First-principles data

crystal, symmetry, system, method, remark, result
c-boron nitride, -, "complex formed by a missing B atom and a missing N atom, charge +1, spin 1/2, about Cs symmetry, nucleus: B with 4 N at 1.47 to 1.60 Å, 3.06 Å from the atom with the most spin, mean of 2 alike", r2SCAN on HSE06 geometries, -, quadrupole coupling eQVzz/h of ¹¹B -1.37 MHz; net spin on the atom (in its Voronoi cell) -0.003 electrons
hafnon (hafnium silicate), -, "B atom occupying a Si lattice site, charge +1, spin 1, about C2v symmetry, nucleus: B with 4 O at 1.41 to 1.55 Å, part of the defect, 1.55 Å from the atom with the most spin", r2SCAN on HSE06 geometries, "a lower, rearranged state exists", quadrupole coupling eQVzz/h of ¹¹B -1.26 MHz; net spin on the atom (in its Voronoi cell) -0.032 electrons
4H-silicon carbide, P63mc, "complex formed by a B atom occupying a C lattice site and O in an interstitial position, 4H polytype, charge +2, spin 1/2, on the quasi-cubic site of C, about Cs symmetry, nucleus: B with 1 O at 1.32 Å and 2 Si at 1.96 Å, part of the defect and with the most spin", r2SCAN on HSE06 geometries, -, quadrupole coupling eQVzz/h of ¹¹B 4.73 MHz; net spin on the atom (in its Voronoi cell) 0.252 electrons
wurtzite GaN, P63mc, "B on Ga's site next to a vacancy of Ga, charge -1, spin 1, about C1 symmetry, nucleus: B with 4 N at 1.60 to 1.66 Å, part of the defect, 1.6 Å from the atom with the most spin", r2SCAN on HSE06 geometries, -, quadrupole coupling eQVzz/h of ¹¹B -0.27 MHz; net spin on the atom (in its Voronoi cell) -0.015 electrons
diamond cubic silicon, Fd-3m, "complex formed by substitutional B and substitutional Ga, charge -1, spin 1/2, about C3v symmetry, nucleus: B with 3 Si at 2.05 Å and 1 Ga at 2.32 Å, part of the defect and with the most spin", HSE, probably depends on the cell's size, quadrupole coupling eQVzz/h of ¹¹B 1.27 MHz; field-gradient asymmetry η 0.00; net spin on the atom (in its Voronoi cell) 0.238 electrons; net s spin on the atom (in its PAW sphere) 0.009 electrons; net p spin on the atom (in its PAW sphere) 0.114 electrons
α-quartz silica, P3221, "complex formed by a B atom occupying a Si lattice site and F in an interstitial position, charge -1, spin 1/2, about C1 symmetry, nucleus: B with 3 O at 1.36 to 1.37 Å, part of the defect, 3.24 Å from the atom with the most spin", HSE, -, quadrupole coupling eQVzz/h of ¹¹B 3.33 MHz; field-gradient asymmetry η 0.07; net spin on the atom (in its Voronoi cell) 0.000 electrons
zincblende SiGe, -, "complex formed by a B atom occupying a Ge lattice site and a missing Si atom, an ordered alloy, charge -1, spin 1, about C3v symmetry, nucleus: B with 3 Si at 2.04 Å, part of the defect, 4.22 Å from the atom with the most spin", r2SCAN on HSE06 geometries, the ground state is unsure, quadrupole coupling eQVzz/h of ¹¹B 3.71 MHz; net spin on the atom (in its Voronoi cell) -0.001 electrons